DFT results

formula	symmetry	functional	lowest q = 0 optical phonon frequency ν_opt (minus sign if imaginary) [1/cm]
HgTaNi2	P4/mmm	HSEsol	75.97
In4BP5	I-4m2	MACE-MPA-0 (machine-learned potential)	50.14
ScGaInBN4	Pm	PET-OMat-S (machine-learned potential)	-473.7
MoCr3	Cmcm	MACE-MPA-0 (machine-learned potential)	151.7